DFT results

GaAl3S6 (Cm), (010) surface, 5.4 Å film / r2SCAN / IP: 6.21 eV
NiCoRu (P3m1, trigonal) / PBE / lattice parameter a: 2.590 Å / lattice parameter c: 6.230 Å / density ρ: 10.03 g/cc / mean distance to the closest neighbouring atom: 2.525 Å / shortest interatomic contact: 2.506 Å
ε-indium monoselenide, sheet, 2 layers / PBE+D3 / IP: 5.65 eV
monoclinic BiSbO4 (C2/c) / PBE / E<sub>f</sub>: -1.35 eV/atom
Cu<sub>2</sub>SrSb<sub>2</sub> (Cmme, orthorhombic), zinc on the copper site (4-fold site), 1 in 12 / PBEsol / D(E) averaged from about 0.4 eV below to about 0.4 eV above E<sub>F</sub>: 0.242 states/eV per atom
Sn<sub>2</sub>AsI (R-3m, rhombohedral) / PET-MAD-S 1.6 (machine-learned potential) / compression modulus: 37 GPa
CdI2-type FeBr2 (P-3m1), Sb substituting for Fe, 25% Sb / LDA / D(E) averaged from about 0.4 eV below to about 0.4 eV above E<sub>F</sub>: 0.895 states/eV per atom / spin polarization near E<sub>F</sub>: -99.39 % / cell spin magnetic moment: 11 μB / largest local spin magnetic moment μ<sub>spin</sub>: 3.256 μB
Al<sub>2</sub>In<sub>6</sub>P<sub>6</sub>SbAs (Cm, monoclinic) / BLYP+D3(BJ) / directional harmonic mean hole mass ⟨1/m<sub>h</sub>*⟩⁻¹: 0.157 m_0 / energy of mixing ΔE<sub>mix</sub> (reference states: In<sub>3</sub>AlP<sub>3</sub>As and In<sub>3</sub>AlP<sub>3</sub>Sb, both in space group Aem2): 2.899 meV per atom